Simulation summary

PBE0@PBE predicts that WO$_3$ in #221 ((001) plane strained biaxially by +1%, remaining dimensions unchanged) has a computed band gap of 2.73 eV. In experiments on unstrained WO3 (phase not stated), the band gap is 2.8 eV (orthorhombic). PBEsol gives Li$_2$TaNbO$_6$ in #146 ((0001)-plane biaxial strain: -1.5%) a computed band gap of 4.09 eV. GW (G0W0 from PBE) gives HfZrO$_4$ in #115 ((110)-plane biaxial strain: +0.8%) a computed band gap of 5.89 eV. LDA predicts that MoPd$_2$NiGe$_2$ in #115 has a computed band gap of 0.00 eV. PBEsol gives GaAlAsSb in #160 a computed band gap of 0.38 eV. PBEsol gives 2H-SiC in #186 ((0001)-plane biaxial strain: +0.75%) a computed band gap of 2.21 eV. As measured, unstrained SiC (2H, P63mc) has a band gap of 3.2 eV. PBE+D3 gives Sb2AsPO10 in C2 (+0.75% uniaxial strain along [001]) a computed band gap of 1.94 eV. PW91 gives RuNi$_2$Sn in #225 a computed band gap of 0.00 eV. PBE+rVV10L predicts that MoNbSe$_4$ in #187 (external pressure of 2 GPa) has a computed band gap of 0.00 eV. GW (G0W0 from PBE) predicts that B20 OsSi has a computed band gap of 0.87 eV. Measurements on OsSi (P213) find a band gap of 0.34 eV (cubic FeSi type, 300 K). LDA (VWN) gives Nb3V2CN4 in Amm2 (+4.5% biaxial strain in the (010) plane) a computed band gap of 0.00 eV. HSEsol predicts that InAlO3 in R-3 has a computed band gap of 4.20 eV.